First-principles data

At the rev-vdW-DF2 level, the reaction Ru(C2H5)Cp(CO)2* → Ru(C2H4)Cp(CO)2* + H* on Ru(0001) precovered with 7.5 NH per nm² (periodic surface cell of 1.59 square nanometres) shows a C–H distance in the transition state, breaking bond of 1.65 Å, an abs(ν_imag) at the TS, rigid slab of 947 cm^-1, a net QTAIM charge on the adsorbate in the transition state of -0.89 e and a ΔE_ZPE‡ for the forward reaction of -0.11 eV.